one-layer GaInS₂Se sheet isostructural with α-In₂Se₃, atomic layers S-Ga-Se-In-S counted from the bottom, the polar form is the one with its fourfold metal below, uniform polarization reversal at fixed lattice by r2SCAN+rVV10 (remark: not checked against measurements) → ΔE_sw from the polar form 427.24 meV per 5-atom cell, switching barrier, reversed → polar form 7.09 meV per 5-atom cell
α-In₂Se₃-type monolayer of AlInS₃ (S-Al-S-In-S from the bottom), the polar form is the one with its fourfold metal below, uniform polarization reversal at fixed lattice by DFT-LDA (remark: not checked against measurements) → ΔE_sw from the polar form 155.86 meV per 5-atom cell, switching barrier, reversed → polar form 46.67 meV per 5-atom cell